* N atom adsorbed on Mo(110) at a F precoverage of 10.7 nm⁻², slab cell with a surface area of 1.12 nm²: rev-vdW-DF2 (remark: the layer rearranges into a higher form than its reference, and a lower one may exist; the layer has a lower arrangement that the search missed) shortest N–Mo bond length between adsorbate and surface 1.94 Å
* HNMe2 adsorbed on bare β-Mo2N(001), 0.69 intact molecules per nm²: r²SCAN+rVV10 (remark: the surface is metastable, as it has a lower form) shortest bond from adsorbate N to surface Mo 2.30 Å, largest C-N bond length change, adsorbed minus free molecule 0.022 Å, largest C-H bond length change, adsorbed minus free molecule -0.013 Å